Relaxed structures from a DFT study of HCl adsorbed on Si-terminated tetragonal WSi2(112) precovered with 8.0 Cl per nm²

They can include metastable forms and reference structures, such as a clean host or a free molecule. Learned potentials proposed many of the starting structures, and made any amorphous part.

A slab (Cl11HSi60W24), relaxed in rev-vdW-DF2 with the first 48 atoms held:
96
Lattice="12.8777 0 0 -3.2607 9.6582 0 0 0 25" pbc="T T F"
Si 3.079 3.092 6
Si 9.518 3.092 6
Si -0.154 6.311 6
Si 6.285 6.311 6
Si 3.051 9.531 6
Si 9.49 9.531 6
Si 5.51 2.3 6.67
Si 11.949 2.3 6.67
Si 2.276 5.519 6.67
Si 8.715 5.519 6.67
Si -0.957 8.739 6.67
Si 5.482 8.739 6.67
W 1.479 1.485 7.322
W 7.918 1.485 7.322
W 4.685 4.705 7.322
W 11.124 4.705 7.322
W 1.451 7.924 7.322
W 7.89 7.924 7.322
Si 3.887 0.671 7.973
Si 10.326 0.671 7.973
Si 0.654 3.89 7.973
Si 7.093 3.89 7.973
Si 3.86 7.109 7.973
Si 10.299 7.109 7.973
Si 3.085 3.098 8.643
Si 9.524 3.098 8.643
Si -0.148 6.317 8.643
Si 6.29 6.317 8.643
Si 3.057 9.537 8.643
Si 9.496 9.537 8.643
W 5.493 2.283 9.294
W 11.932 2.283 9.294
W 2.26 5.503 9.294
W 8.699 5.503 9.294
W -0.973 8.722 9.294
W 5.465 8.722 9.294
Si 1.462 1.468 9.946
Si 7.901 1.468 9.946
Si 4.668 4.688 9.946
Si 11.107 4.688 9.946
Si 1.435 7.907 9.946
Si 7.874 7.907 9.946
Si 3.893 0.676 10.616
Si 10.332 0.676 10.616
Si 0.66 3.896 10.616
Si 7.099 3.896 10.616
Si 3.866 7.115 10.616
Si 10.304 7.115 10.616
W -0.156 6.311 11.243
W 6.279 6.305 11.237
W 3.032 9.514 11.201
W 9.489 9.538 11.246
W 3.081 3.089 11.265
W 9.52 3.098 11.268
Si 11.943 2.298 11.883
Si 2.265 5.534 11.9
Si 8.716 5.527 11.879
Si -0.954 8.713 11.884
Si 5.515 2.287 12.006
Si 5.455 8.754 12.003
Si 4.698 4.699 12.744
Si 11.139 4.733 12.724
Si 1.458 1.474 12.78
Si 7.891 1.458 12.839
Si 1.4 7.892 12.792
Si 7.856 7.913 12.765
W 0.672 3.914 13.135
W 10.326 7.147 13.132
W 3.888 0.656 13.163
W 10.394 0.714 13.185
W 7.156 3.961 13.17
W 3.859 7.139 13.196
Si 9.509 3.083 13.834
Si 3.009 3.198 13.835
Si 6.261 6.322 13.811
Si 9.474 9.485 13.82
Si 3.058 9.582 13.791
Si -0.39 6.108 14.294
Si 12.079 2.314 14.497
Si 2.172 5.708 14.508
Si 8.681 5.724 14.494
Si -0.93 8.785 14.493
Si 4.568 1.886 15.15
Cl 6.341 3.149 15.434
Si 4.598 7.93 15.444
Cl 6.276 9.5 15.441
Cl -0.892 5.561 16.271
Cl 12.149 2.069 16.559
Cl 2.354 5.373 16.56
Cl 8.633 5.626 16.563
Cl -1.218 8.875 16.552
Cl 3.286 8.965 16.792
Cl 5.516 6.679 16.854
Cl 4.016 1.898 17.125
H 7.912 1.124 17.829
Cl 8.576 2.203 18.119

A slab (Cl11HSi60W24), relaxed in rev-vdW-DF2 with the first 48 atoms held:
96
Lattice="12.8777 0 0 -3.2607 9.6582 0 0 0 25" pbc="T T F"
Si 3.079 3.092 6
Si 9.518 3.092 6
Si -0.154 6.311 6
Si 6.285 6.311 6
Si 3.051 9.531 6
Si 9.49 9.531 6
Si 5.51 2.3 6.67
Si 11.949 2.3 6.67
Si 2.276 5.519 6.67
Si 8.715 5.519 6.67
Si -0.957 8.739 6.67
Si 5.482 8.739 6.67
W 1.479 1.485 7.322
W 7.918 1.485 7.322
W 4.685 4.705 7.322
W 11.124 4.705 7.322
W 1.451 7.924 7.322
W 7.89 7.924 7.322
Si 3.887 0.671 7.973
Si 10.326 0.671 7.973
Si 0.654 3.89 7.973
Si 7.093 3.89 7.973
Si 3.86 7.109 7.973
Si 10.299 7.109 7.973
Si 3.085 3.098 8.643
Si 9.524 3.098 8.643
Si -0.148 6.317 8.643
Si 6.29 6.317 8.643
Si 3.057 9.537 8.643
Si 9.496 9.537 8.643
W 5.493 2.283 9.294
W 11.932 2.283 9.294
W 2.26 5.503 9.294
W 8.699 5.503 9.294
W -0.973 8.722 9.294
W 5.465 8.722 9.294
Si 1.462 1.468 9.946
Si 7.901 1.468 9.946
Si 4.668 4.688 9.946
Si 11.107 4.688 9.946
Si 1.435 7.907 9.946
Si 7.874 7.907 9.946
Si 3.893 0.676 10.616
Si 10.332 0.676 10.616
Si 0.66 3.896 10.616
Si 7.099 3.896 10.616
Si 3.866 7.115 10.616
Si 10.304 7.115 10.616
W -0.157 6.309 11.233
W 6.276 6.303 11.248
W 3.031 9.514 11.219
W 3.076 3.088 11.27
W 9.523 3.099 11.276
W 9.487 9.533 11.259
Si 11.935 2.288 11.895
Si 2.236 5.545 11.912
Si 8.704 5.521 11.892
Si -0.942 8.687 11.899
Si 5.513 2.285 12.005
Si 5.459 8.742 12.009
Si 11.116 4.708 12.57
Si 1.445 1.474 12.734
Si 4.69 4.685 12.734
Si 1.451 7.933 12.682
Si 7.862 7.912 12.746
Si 7.882 1.45 12.83
W 3.875 0.66 13.178
W 10.396 0.706 13.198
W 0.662 3.933 13.155
W 7.145 3.961 13.177
W 3.855 7.128 13.215
W 10.348 7.128 13.15
Si 9.462 3.035 13.841
Si 3.028 3.136 13.831
Si 6.251 6.325 13.822
Si 9.466 9.484 13.836
Si 3.065 9.576 13.811
Si -0.676 5.797 14.402
Si -0.68 2.236 14.526
Si 2.389 5.477 14.529
Si 8.598 5.838 14.514
Si -1.039 8.887 14.499
Si 4.611 1.82 15.174
Cl 6.333 3.151 15.444
Si 4.585 7.919 15.463
Cl 6.269 9.486 15.451
Cl -0.927 5.502 16.444
Cl -0.667 1.996 16.591
Cl 2.385 5.255 16.599
Cl 8.592 5.681 16.58
Cl -1.243 8.868 16.567
Cl 3.279 8.957 16.816
Cl 5.488 6.669 16.88
Cl 4.047 1.856 17.145
H 7.947 1.143 17.817
Cl 8.608 2.229 18.081

A slab (Cl11HSi60W24), relaxed in rev-vdW-DF2 with the first 48 atoms held:
96
Lattice="12.8777 0 0 -3.2607 9.6582 0 0 0 25" pbc="T T F"
Si 3.079 3.092 6
Si 9.518 3.092 6
Si -0.154 6.311 6
Si 6.285 6.311 6
Si 3.051 9.531 6
Si 9.49 9.531 6
Si 5.51 2.3 6.67
Si 11.949 2.3 6.67
Si 2.276 5.519 6.67
Si 8.715 5.519 6.67
Si -0.957 8.739 6.67
Si 5.482 8.739 6.67
W 1.479 1.485 7.322
W 7.918 1.485 7.322
W 4.685 4.705 7.322
W 11.124 4.705 7.322
W 1.451 7.924 7.322
W 7.89 7.924 7.322
Si 3.887 0.671 7.973
Si 10.326 0.671 7.973
Si 0.654 3.89 7.973
Si 7.093 3.89 7.973
Si 3.86 7.109 7.973
Si 10.299 7.109 7.973
Si 3.085 3.098 8.643
Si 9.524 3.098 8.643
Si -0.148 6.317 8.643
Si 6.29 6.317 8.643
Si 3.057 9.537 8.643
Si 9.496 9.537 8.643
W 5.493 2.283 9.294
W 11.932 2.283 9.294
W 2.26 5.503 9.294
W 8.699 5.503 9.294
W -0.973 8.722 9.294
W 5.465 8.722 9.294
Si 1.462 1.468 9.946
Si 7.901 1.468 9.946
Si 4.668 4.688 9.946
Si 11.107 4.688 9.946
Si 1.435 7.907 9.946
Si 7.874 7.907 9.946
Si 3.893 0.676 10.616
Si 10.332 0.676 10.616
Si 0.66 3.896 10.616
Si 7.099 3.896 10.616
Si 3.866 7.115 10.616
Si 10.304 7.115 10.616
W 3.076 3.088 11.233
W 9.508 3.088 11.242
W 6.271 6.305 11.237
W -0.151 6.312 11.288
W 3.051 9.532 11.257
W 9.489 9.529 11.252
Si 5.532 2.27 11.916
Si 11.932 2.316 11.869
Si -0.964 8.734 11.888
Si 5.445 8.75 11.896
Si 2.272 5.505 12.017
Si 8.71 5.503 12.02
Si 1.47 7.918 12.637
Si 1.445 1.453 12.746
Si 7.918 1.478 12.709
Si 4.644 4.705 12.74
Si 11.094 4.707 12.787
Si 7.87 7.888 12.762
W 3.905 0.708 13.143
W 10.352 0.7 13.117
W 0.666 3.861 13.166
W 7.108 3.904 13.211
W 3.918 7.19 13.209
W 10.332 7.166 13.19
Si 9.516 3.039 13.831
Si 3.006 3.08 13.806
Si 6.318 6.297 13.81
Si 9.413 9.519 13.835
Si -0.197 6.447 13.852
Si 2.622 9.205 14.308
Si 11.974 2.353 14.502
Si 5.301 2.602 14.519
Si 5.749 8.67 14.474
Si -1.068 9.026 14.512
Si 1.299 5.141 15.151
Cl 3.243 6.12 15.439
Si 7.865 4.629 15.479
Cl 9.52 6.249 15.458
Cl 2.447 9.092 16.394
Cl 5.869 8.875 16.531
Cl 11.992 2.057 16.56
Cl 4.972 2.68 16.578
Cl -1.208 8.898 16.604
Cl 8.785 3.275 16.798
Cl 6.639 5.651 16.842
Cl 0.736 5.088 17.119
H 2.307 1.273 18.038
Cl 2.244 2.118 19.02

A slab (Cl10Si60W24), relaxed in rev-vdW-DF2 with the first 48 atoms held:
94
Lattice="12.8777 0 0 -3.2607 9.6582 0 0 0 25" pbc="T T F"
Si 3.079 3.092 6
Si 9.518 3.092 6
Si -0.154 6.311 6
Si 6.285 6.311 6
Si 3.051 9.531 6
Si 9.49 9.531 6
Si 5.51 2.3 6.67
Si 11.949 2.3 6.67
Si 2.276 5.519 6.67
Si 8.715 5.519 6.67
Si -0.957 8.739 6.67
Si 5.482 8.739 6.67
W 1.479 1.485 7.322
W 7.918 1.485 7.322
W 4.685 4.705 7.322
W 11.124 4.705 7.322
W 1.451 7.924 7.322
W 7.89 7.924 7.322
Si 3.887 0.671 7.973
Si 10.326 0.671 7.973
Si 0.654 3.89 7.973
Si 7.093 3.89 7.973
Si 3.86 7.109 7.973
Si 10.299 7.109 7.973
Si 3.085 3.098 8.643
Si 9.524 3.098 8.643
Si -0.148 6.317 8.643
Si 6.29 6.317 8.643
Si 3.057 9.537 8.643
Si 9.496 9.537 8.643
W 5.493 2.283 9.294
W 11.932 2.283 9.294
W 2.26 5.503 9.294
W 8.699 5.503 9.294
W -0.973 8.722 9.294
W 5.465 8.722 9.294
Si 1.462 1.468 9.946
Si 7.901 1.468 9.946
Si 4.668 4.688 9.946
Si 11.107 4.688 9.946
Si 1.435 7.907 9.946
Si 7.874 7.907 9.946
Si 3.893 0.676 10.616
Si 10.332 0.676 10.616
Si 0.66 3.896 10.616
Si 7.099 3.896 10.616
Si 3.866 7.115 10.616
Si 10.304 7.115 10.616
W -0.156 6.311 11.245
W 6.279 6.305 11.237
W 3.032 9.514 11.2
W 9.489 9.538 11.247
W 3.081 3.089 11.264
W 9.52 3.098 11.264
Si 11.944 2.298 11.882
Si 2.266 5.535 11.899
Si 8.714 5.529 11.878
Si -0.953 8.713 11.883
Si 5.515 2.286 12.005
Si 5.455 8.754 12.002
Si 4.698 4.699 12.747
Si 11.139 4.734 12.728
Si 1.458 1.476 12.778
Si 7.889 1.457 12.832
Si 1.395 7.886 12.809
Si 7.854 7.913 12.773
W 0.674 3.914 13.137
W 10.325 7.147 13.134
W 3.887 0.657 13.163
W 10.392 0.716 13.184
W 7.157 3.96 13.169
W 3.861 7.14 13.195
Si 9.513 3.089 13.822
Si 3.014 3.194 13.833
Si 6.262 6.322 13.816
Si 9.469 9.489 13.82
Si 3.058 9.579 13.789
Si -0.376 6.122 14.282
Si 12.058 2.333 14.495
Si 2.191 5.693 14.509
Si 8.695 5.702 14.493
Si -0.947 8.802 14.493
Si 4.574 1.877 15.151
Cl 6.356 3.134 15.441
Cl 6.253 9.534 15.445
Si 4.584 7.943 15.45
Cl -0.87 5.598 16.269
Cl 12.091 2.103 16.563
Cl 2.372 5.355 16.561
Cl 8.646 5.549 16.564
Cl -1.244 8.9 16.551
Cl 5.533 6.69 16.841
Cl 3.271 8.957 16.776
Cl 4.012 1.9 17.123
